First-principles data

Ca2ZrTiO6 [P4/mmm] by DFT (PBE) -> calculated smallest direct gap 2.505 eV
wurtzite ZnSe [P6_3mc, hexagonal], biaxially strained by -1% in the (0001) plane by DFT (PBE) -> calculated smallest direct gap 1.196 eV [experiment: unstrained ZnSe (wurtzite, P63mc): band gap 2.8 eV]
YSc5N6 [P2/m, monoclinic] by MS2 -> calculated smallest direct gap 0.223 eV
ordered SrZr0.5Ti0.5O3 [I4/m, tetragonal], -2.25% [110] uniaxial strain by mBJ -> calculated smallest direct gap 3.662 eV
MgCd2Se3 [P2_1, monoclinic], -1% [010] uniaxial strain by vdW-DF -> calculated smallest direct gap 1.495 eV
SrAl2ZrO6 [R32, rhombohedral], at 8 GPa by HSE06@PBE -> calculated smallest direct gap 5.642 eV
OsSnSe [Pmn21] by HSE06@PBE -> calculated smallest direct gap 1.474 eV
InAl3O6 [R3] by PBE0 -> calculated smallest direct gap 6.047 eV
CuSe2NbO7 [Cmcm, orthorhombic] by B3LYP -> calculated smallest direct gap 1.689 eV
AlBN2 [P3m1, trigonal], at 5 GPa by HSE06@PBE -> calculated smallest direct gap 6.312 eV
MgZn2Te3 [Imm2, orthorhombic], biaxially strained by +3% in the (001) plane by HSE06+D3(BJ)-ATM -> calculated smallest direct gap 2.238 eV
Cs2SeBr6 [Fm-3m, cubic] by HSE06@PBE -> calculated smallest direct gap 2.861 eV
ordered ScGa0.5Al0.5O3 [R3, rhombohedral] by rSCAN -> calculated smallest direct gap 5.450 eV
MgLaLuSe4 [I4mm, tetragonal] by r2SCAN+rVV10 -> calculated smallest direct gap 1.958 eV
ordered Hf0.5Zr0.5O2 [P-4m2, tetragonal], +0.8% [001] uniaxial strain by HSE06@PBE -> calculated smallest direct gap 6.364 eV
ordered In0.5Ga0.5S0.5Se0.5 [Pm, monoclinic], +1.5% [100] uniaxial strain by PBE0@PBE -> calculated smallest direct gap 1.978 eV